Computed values

- non-crystalline SiO2 with 4.1 surface OH groups per square nanometer, tricarbonyl(2,3-dimethylbutadiene)ruthenium adsorbed on a full inhibitor layer of butylphosphonic acid (bound by BuPO3H2 + OH* → PC4H10O3* + H2O; 3.4 per nm²), less one molecule per cell,, 1.45 nm² supercell, gas pressure 10 Pa: transition-state theory on HSE06-D3(BJ)//r2SCAN+rVV10 (remark: not checked against measurements; one patch of a glass that a learned potential made; the slab has a lower form; with estimated vibrations) log10 of the equilibrium site occupancy (fraction of sites) by the intact molecule at 250 °C, neglecting reactions -7.2
- non-crystalline Al2O3 with 7.2 surface OH groups per square nanometer, Mo(CO)6 adsorbed on a full inhibitor layer of 1,2,4-triazole (bound by triazole + OH* → C2H2N3* + H2O; 2.7 per nm²), less one molecule per cell,, 1.11 nm² supercell, gas pressure 10 Pa: transition-state theory on HSE06-D3(BJ)//r2SCAN+rVV10 (remark: not checked against measurements; one patch of a glass that a learned potential made; the slab has a lower form; with estimated vibrations) log10 of the equilibrium site occupancy (fraction of sites) by the intact molecule at 250 °C, neglecting reactions -6.9
- bare W(110), tetrakis(dimethylamido)hafnium adsorbed on a full inhibitor layer of aniline (bound by aniline → C6H6N* + ½ H2; 2.0 per nm²), less one molecule per cell,, 1.48 nm² cell, gas at 10 Pa: transition-state theory on optB88-vdW//r2SCAN+rVV10 (remark: not checked against measurements; with estimated vibrations) log10 of the equilibrium site occupancy (fraction of sites) by the intact molecule at 250 °C, neglecting reactions 0.0
- OH/NH-covered β-Si3N4(0001), with 6.0 OH nm⁻² and 6.0 NH nm⁻², bis(cyclopentadienyl)dimethylhafnium adsorbed, 1.50 nm² supercell, gas pressure 10 Pa: transition-state theory on rev-vdW-DF2//r2SCAN+rVV10 (remark: not checked against measurements; the slab has a lower form) log10 of the equilibrium site occupancy (fraction of sites) by the intact molecule at 250 °C, neglecting reactions -9.1
- clean Ru(0001), dicarbonyl(cyclopentadienyl)(ethyl)ruthenium adsorbed on a full inhibitor layer of acetylacetone (enol) (bound by Hacac → C5H7O2* + ½ H2; 2.5 per nm²), 1.57 nm² supercell, gas pressure 10 Pa: transition-state theory on r2SCAN+rVV10 (remark: not checked against measurements; with estimated vibrations) log10 of the equilibrium site occupancy (fraction of sites) by the intact molecule at 250 °C, neglecting reactions -7.0